| compound | system | functional | remark | thermodynamic charge transition level ε(0/-1) referenced to the In0.5Ga0.5As valence band maximum [eV] |
|---|---|---|---|---|
| As dangling bond (backed by one As, one Ga and one In) with added SH near the interface of Al2O3 on As-terminated In0.5Ga0.5As(001) | depth 1.3 Å in In0.5Ga0.5As from interface 2, between its lower As-terminated (001) face and Al2O3 | TASK | one site in one model; a metastable level in HSE06; a lower structure may be missing; the passivant also bonds to other atoms; the passivant doesn't stay bonded at the defect; the defect moves or rebonds away from this site; a nearby site is lower; a lower state of another sort isn't counted; its depth differs with its charge; the same calculation in HSE06 missed its lab check | 0.64 |